1. 4-layer GaS with AbbA CaaC AbbA BaaB stacking, stacking written from the bottom layer up, anion sites capitalized: rev-vdW-DF2 (remark: not checked against measurements; this method probably binds layers somewhat too strongly) layer-layer binding energy per vdW interface 15.85 meV/Å²
2. bilayer of WSiGeN4 (N-Ge-N-W-N-Si-N from the bottom) on WSi2N4 sliding from AbBcBbA BaAcAaB to AbBcBbA CbBaBbC stacking, site order bottom to top, uppercase = anion, coherently strained layers: LDA (remark: not checked against measurements; the LDA lacks long-range dispersion) interlayer binding energy (in AbBcBbA BaAcAaB stacking) 12.68 meV/Å²
3. parallel-oriented bilayer of CdI2 undergoing interlayer sliding from AbC AbC to AbC BcA order, stacking written from the bottom layer up, anion sites capitalized: LDA (remark: not checked against measurements; the LDA lacks long-range dispersion) E_b in AbC AbC stacking 8.03 meV/Å²
4. bilayer WS2 on monolayer MoS2 with the stacking sequence AbA/CaC/AbA, site order bottom to top, uppercase = anion, coherently strained layers: rev-vdW-DF2 (remark: not checked against measurements; this method probably binds layers somewhat too strongly) layer-layer binding energy per vdW interface 22.47 meV/Å²
5. bilayer of GaSe-type Ga2SSe (Se-Ga-Ga-S from the bottom) on GaS sliding from AbbA BccB to AbbA CaaC stacking, site order bottom to top, uppercase = anion, coherently strained layers: LDA (remark: not checked against measurements; the LDA lacks long-range dispersion) interlayer binding energy (in AbbA CaaC stacking) 8.72 meV/Å²
6. WSe2, 6 layers, stacked AbA BcB AbA CaC AbA BcB, stacking written from the bottom layer up, anion sites capitalized: r2SCAN+rVV10 (remark: not checked against measurements) layer-layer binding energy per vdW interface 21.92 meV/Å²
7. a bilayer of SnSSe (S-Sn-Se from the bottom) on GaSe sliding from AbbA BaC to AbbA CbA stacking, sites lettered from the bottom, anions in capitals, strained to a common lattice: optB86b-vdW (remark: not checked against measurements; sensitive to the choice of valence shells) interlayer binding energy (in AbbA CbA stacking) 19.90 meV/Å², sliding barrier out of AbbA CbA stacking 23.18 meV per unit cell, sliding barrier per area (out of AbbA CbA stacking) 1.891 meV/Å², sliding barrier starting from the AbbA BaC stacking configuration 13.90 meV per unit cell, peak interlayer shear stress (out of AbbA CbA stacking) 416 MPa
8. stack of α-In2Se3-type In2S3 (fourfold side down), α-In2Se3-type In2S3 (fourfold side down) and α-In2Se3-type In2S3 (fourfold side up) (bottom to top) in AbBcA BaAcB AcBbA stacking, stacking written from the bottom layer up, anion sites capitalized: optB86b-vdW (remark: not checked against measurements; rough, as the gap is nearly or fully closed; this method probably binds layers somewhat too strongly) layer-layer binding energy per vdW interface 19.93 meV/Å²
9. 3-layer stack of MoSi2N4 in AbBcBbA CaAbAaC AcCbCcA stacking, stacking written from the bottom layer up, anion sites capitalized: optB86b-vdW (remark: not checked against measurements; this method probably binds layers somewhat too strongly) layer-layer binding energy per vdW interface 28.12 meV/Å²
10. van der Waals heterostructure of monolayer MoS2 on polar monolayer Al2Se3 (α-In2Se3 structure), √3×√3 polar layer rotated 30° and strained to the 2×2 MoS2 lattice, with its polarization and tetrahedrally coordinated side toward the overlayer: rev-vdW-DF2 (remark: not checked against measurements; sensitive to the choice of valence shells) energy per unit area required to separate the layers 16.48 meV/Å², interlayer separation measured between the facing planes of atoms 3.400 angstrom
11. a 5-layer stack of MoS2 in AbA BcB AbA BcB CaC stacking, sites lettered from the bottom, anions in capitals: rev-vdW-DF2 (remark: not checked against measurements; this method probably binds layers somewhat too strongly) layer-layer binding energy per vdW interface 22.66 meV/Å²
12. 3-layer stack of α-In2Se3-type Ga2Se3 (fourfold side up) in AcBbA BaCcB CbAaC stacking, stacking written from the bottom layer up, anion sites capitalized: rev-vdW-DF2 (remark: not checked against measurements; rough, as the gap is nearly or fully closed; sensitive to the choice of valence shells) layer-layer binding energy per vdW interface 17.12 meV/Å²